clean C54-TiSi$_2$(001), reaction MoCl5 → MoCl4* + Cl* at a full inhibitor layer of butanal (bound by butanal → C4H7O* + H*; 3.8 per nm²), less one molecule per cell,, 1.57 nm² periodic slab model by rev-vdW-DF2//r²SCAN+rVV10 (remark: not checked against measurements; other bonds change too; the inhibitors move aside, over an unknown barrier; the slab has a lower form) → reaction energy (from the separated reactants to the adsorbed products) -3.72 eV
polar orthorhombic (Pca21) Hf0.5Zr0.5O2 with Gd on 12.5% of the cation sites and compensating vacancies on 3.12% of the O sites, (111) film at +2% biaxial strain, one quasi-random Hf14Zr14Gd4O62 cell, single domain, axis 1 the long one and 3 along the polarization as counted from fluorite by r²SCAN (remark: not checked against measurements; the polar phase is strongly distorted) → elastic constant C11 220 GPa, elastic constant C22 347 GPa, elastic constant C33 356 GPa, elastic constant C23 111 GPa, elastic constant C13 62 GPa, elastic constant C12 83 GPa
monolayer H-MoTe2 on a polar monolayer of α-In2Se3, 2×2 on √3×√3 cells, rotated by 30°, the polar layer strained to fit, the polar layer's dipole away from H-MoTe2, which lies on its sixfold side by r²SCAN+rVV10 (remark: not checked against measurements; rough, as the gap is nearly or fully closed) → valence band offset (H-MoTe2's edge minus the polar layer's) 1.343 eV, valence band edge of H-MoTe2 relative to the vacuum below the polar layer -4.210 eV, conduction band offset (H-MoTe2's edge minus the polar layer's) 1.201 eV, conduction band edge of H-MoTe2 relative to the vacuum below the polar layer -3.020 eV
amorphous SiO2 with 4.1 OH per nm², (cyclopentadienyl)tris(dimethylamido)hafnium adsorbed on a full inhibitor layer of butyltrihydroxysilane (bound by Si(nBu)(OH)3 + H* → SiC4H11O2* + H2O; 2.8 per nm²), less one molecule per cell,, 1.45 nm² cell by transition-state theory on r²SCAN+rVV10 (remark: not checked against measurements; a better pose may have been missed; one patch of a glass that a learned potential made; the slab has a lower form; with estimated vibrations) → Arrhenius activation energy of molecular desorption (250 °C) 0.71 eV, log10 of the prefactor of molecular desorption in s⁻¹ (250 °C) 19.1, log10 of the rate constant of molecular desorption in s⁻¹ (150 °C) 10.6, log10 of the rate constant of molecular desorption in s⁻¹ (250 °C) 12.3